Simulation summary

compound & symmetry & system & theory & result \\
\hline
wolframite-type ScTaO4 & P2/c & +2% uniaxial strain along [100], other dimensions held & r2SCAN meta-GGA & computed smallest direct gap 4.553 eV \\
BeRuTi2 & P4/mmm, no. 123 & - & GGA-PBEsol & mass density 6.341 g/cm³; ⟨dNN⟩ 2.597 angstrom; average distance between Be and its 8 nearest neighbours 2.597 angstrom; average distance between Ru and its 8 nearest neighbours 2.597 angstrom \\
TaNbRh4Al6 & I4/mmm, no. 139 & - & PET-OMat-S (machine-learned potential) & polycrystalline shear wave velocity 3.285 km/s; ΘD (elastic) 445.7 K \\
Al4P2AsSb & Pmm2, no. 25 & - & GFN1-xTB (tight binding) & cell volume per atom 22.2 A^3/atom \\